Simulation summary

MACE-MPA-0+D3(BJ) (machine-learned potential) predicts that a neutral selenium vacancy (V_Se) (site 3 of 5) in SnPt2SSe5 (P3m1, #156) (36-atom host supercell, chemical potentials taken from the elemental phases) has a defect formation energy of 1.51 eV. DFT-PBEsol predicts that a neutral molybdenum-on-tungsten antisite defect (Mo_W) (site 1 of 2) in ordered W0.8Mo0.2Si2 (Immm, #71) (30-atom host supercell, chemical potentials taken from the elemental phases) has a defect formation energy of -0.47 eV. hybrid DFT (HSE06) predicts that a neutral magnesium-on-tin antisite defect (Mg_Sn) in Mg2Au4Sn (C2/m, #12) (42-atom host supercell, chemical potentials taken from the elemental phases) (remark: doubtful: it includes the strain energy of another functional's geometry) has a defect formation energy of -1.16 eV. DFT-PBEsol predicts that a neutral titanium-on-gold antisite defect (Ti_Au) in TiAu2Sn (P4/mmm, #123) (32-atom host supercell, chemical potentials taken from the elemental phases) has a defect formation energy of -0.41 eV. SG4 predicts that a neutral indium interstitial (In_i) in Au4In2Sb (P21/m, #11) (28-atom host supercell, chemical potentials taken from the elemental phases) (remark: doubtful: it includes the strain energy of another functional's geometry) has a defect formation energy of 0.33 eV. optB88-vdW predicts that a neutral antimony-on-indium antisite defect (Sb_In) (site 4 of 4) in In2AlAsSb2 (Pm, #6) (24-atom host supercell, chemical potentials taken from the elemental phases) (remark: doubtful: it includes the strain energy of another functional's geometry) has a defect formation energy of 1.39 eV. r2SCAN+D3(BJ)-ATM predicts that a neutral sulfur vacancy (V_S) (site 1 of 5) in ordered CdS0.875Se0.125 (Pmm2, #25) (32-atom host supercell, chemical potentials taken from the elemental phases) has a defect formation energy of 3.39 eV. DFT-PBEsol predicts that a neutral oxygen interstitial (O_i) in CrZnSF5 (P1, #1) (32-atom host supercell, chemical potentials taken from the elemental phases) has a defect formation energy of -1.97 eV.